MnCo2Sn3 (Cmmm), -1% biaxial strain in the (100) plane by PET-OMat-S (machine-learned potential) -> energy relative to the unstrained cell 2.422 meV/atom, mean in-plane stress, positive in tension -2.140 GPa
akimotoite (MgSiO3) (R-3, No. 148), uniaxial strain ε = +3% along [0001] by rigid-ion Morse (force field) -> energy relative to the unstrained cell 8.246 meV/atom, uniaxial stress, positive in tension 9.425 GPa
InTi5 (P-62m, No. 189), -1% (0001) biaxial strain by SevenNet-l3i5 (machine-learned potential) -> energy relative to the unstrained cell 1.172 meV/atom, mean in-plane stress, positive in tension -1.003 GPa
InCu4La (F-43m, No. 216), -1% (001) biaxial strain by PBEsol -> energy relative to the unstrained cell 1.429 meV/atom, mean in-plane stress, positive in tension -1.300 GPa
hexagonal diamond Si, -2% (11-20) biaxial strain by LDA -> energy relative to the unstrained cell 10.71 meV/atom, mean in-plane stress, positive in tension -4.321 GPa
Ca3SeC3 (P-6m2, No. 187), uniaxial strain ε = -2.25% along [0001] by SevenNet-l3i5 (machine-learned potential) -> energy relative to the unstrained cell 3.197 meV/atom, uniaxial stress, positive in tension -2.358 GPa
Ni2PdPtSi2 (P4mm, No. 99), uniaxial strain ε = -1.6% along [001] by MACE-MPA-0 (machine-learned potential) -> energy relative to the unstrained cell 2.181 meV/atom, uniaxial stress, positive in tension -3.390 GPa
Ag2Mg2Ca (I4/mmm, No. 139), +1% (100) biaxial strain by PBEsol (remark: doubtful: the k-mesh, or the interpolation on it, may be too coarse) -> energy relative to the unstrained cell 0.890 meV/atom, mean in-plane stress, positive in tension 0.554 GPa
C54 TiSi2 (Fddd), +1.6% biaxial strain in the (100) plane by PET-OMat-S (machine-learned potential) -> energy relative to the unstrained cell 7.360 meV/atom, mean in-plane stress, positive in tension 5.052 GPa
Sn2GeSe3 (P3m1, No. 156), -0.8% (11-20) biaxial strain by SOGGA11 (remark: doubtful) -> energy relative to the unstrained cell 1.508 meV/atom, mean in-plane stress, positive in tension -1.057 GPa
zinc blende CdTe (F-43m, No. 216), +2.25% [001]/[110] shear strain by PBEsol -> energy relative to the unstrained cell 1.071 meV/atom, shear stress 0.446 GPa
Pd3Na2O4 (Immm, No. 71), uniaxial strain ε = -2% along [001] by MACE-MPA-0 (machine-learned potential) -> energy relative to the unstrained cell 2.282 meV/atom, uniaxial stress, positive in tension -2.944 GPa
AlB2-type ZrB2 (P6/mmm, No. 191), +0.5% (10-10) biaxial strain by MACE-MPA-0 (machine-learned potential) -> energy relative to the unstrained cell 0.965 meV/atom, mean in-plane stress, positive in tension 2.957 GPa
β-HgS (F-43m), +1.2% shear strain between [110] and [001] by r²SCAN -> energy relative to the unstrained cell 0.257 meV/atom, shear stress 0.268 GPa
GaIn3PSb3 (Pm, No. 6), +3% [001]/[010] shear strain by PBEsol -> energy relative to the unstrained cell 2.153 meV/atom, shear stress 0.759 GPa
Mg2Cd5STe6 (R3m), +1.2% biaxial strain in the (0001) plane by PET-MAD-S 1.6 (machine-learned potential) -> energy relative to the unstrained cell 2.103 meV/atom, mean in-plane stress, positive in tension 0.808 GPa
wurtzite InN (P63mc), +1.5% shear strain between [1-100] and [0001] by CAM-B3LYP -> energy relative to the unstrained cell 0.748 meV/atom, shear stress 1.014 GPa
Pb3Sn3S4Se2 (P3m1), +2% uniaxial strain along [0001] by r²SCAN -> energy relative to the unstrained cell 1.146 meV/atom, uniaxial stress, positive in tension 0.569 GPa
Cs3RbLi2P2 (Pm), +3% uniaxial strain along [100] by rev-vdW-DF2 -> energy relative to the unstrained cell 0.695 meV/atom, uniaxial stress, positive in tension 0.207 GPa
Cd3Zn2SSe4 (Imm2, No. 44), -0.75% (001) biaxial strain by Stillinger-Weber (force field) -> energy relative to the unstrained cell 0.901 meV/atom, mean in-plane stress, positive in tension -0.777 GPa
Cd4S3Te (Cm, No. 8), -1.5% strain along [100], no Poisson relaxation by r²SCAN -> energy relative to the unstrained cell 1.470 meV/atom, uniaxial stress, positive in tension -1.148 GPa
alpha-Bi2SeO5, -0.8% (100) biaxial strain by PET-OMat-S+D3(BJ) (machine-learned potential) -> energy relative to the unstrained cell 0.796 meV/atom, mean in-plane stress, positive in tension -0.980 GPa
Zn3CdS4 (Amm2, No. 38), +1.6% (001) biaxial strain by PBEsol -> energy relative to the unstrained cell 2.482 meV/atom, mean in-plane stress, positive in tension 1.196 GPa
stannite CdCu2GeSe4, -3.6% (001) biaxial strain by AM05 -> energy relative to the unstrained cell 12.34 meV/atom, mean in-plane stress, positive in tension -2.353 GPa